DFT results

When Cd₂Pb₄Se₃S₃ in P1 is calculated with rMS-RPBEl (remark: doubtful), the reciprocal of the direction-averaged inverse hole effective mass is 0.333 mₑ.
When MgHg₂Be₂Te₅ in R3m (at a pressure of 2 GPa) is calculated with PBEsol, the reciprocal of the direction-averaged inverse hole effective mass is 0.244 mₑ.
We ran HSE06 on CaOF in C2/m (remark: doubtful) and found that its reciprocal of the direction-averaged inverse hole effective mass is 6.808 mₑ.
When Pb₂Sn₆Se₇S in Cm (biaxially strained by +1% in the (010) plane) is calculated with r²SCAN+rVV10, the reciprocal of the direction-averaged inverse hole effective mass is 0.206 mₑ, the strain energy E_s is 0.688 meV atom⁻¹ and the half-trace of the in-plane stress tensor (compression negative) is 0.424 GPa.
We ran r²SCAN+D3(BJ) on InSeS in C2/m and found that its reciprocal of the direction-averaged inverse hole effective mass is 0.480 mₑ, its modulus of rigidity (Hill average) is 25.06 GPa, its E_Hill is 64.22 GPa and its Hill-averaged Poisson ratio is 0.281.
When SrZrIrAl in F-43m is calculated with mTASK, the reciprocal of the direction-averaged inverse hole effective mass is 0.410 mₑ.
When Sr₃WO₆ in Fm-3m (at a pressure of 3 GPa) is calculated with mBJ (remark: doubtful), the reciprocal of the direction-averaged inverse hole effective mass is 2.117 mₑ.
We ran LDA on C₃H₄I₂O₂ in P2₁/c (at a pressure of 1 GPa) and found that its reciprocal of the direction-averaged inverse hole effective mass is 1.962 mₑ.
We ran r2SCAN on PbMg₇S₆Se₂ in P3m1 (at the lattice parameters of CdMg₇S₆Se₂) and found that its reciprocal of the direction-averaged inverse hole effective mass is 3.533 mₑ.
When MgCd₂Cl₆ in C2/m is calculated with vdW-DF2, the reciprocal of the direction-averaged inverse hole effective mass is 1.645 mₑ.
When SrCaPd₂O₆ in Amm2 (-2.4% strain along [010], no Poisson relaxation) is calculated with r2SCAN, the reciprocal of the direction-averaged inverse hole effective mass is 2.108 mₑ, the strain energy E_s is 7.533 meV atom⁻¹ and the tension-positive uniaxial stress is -8.202 GPa.
We ran rev-vdW-DF2 on LiCoCl₃ in Cmc2₁ and found that its reciprocal of the direction-averaged inverse hole effective mass is 2.510 mₑ and its maximum local spin moment is 2.418 μB.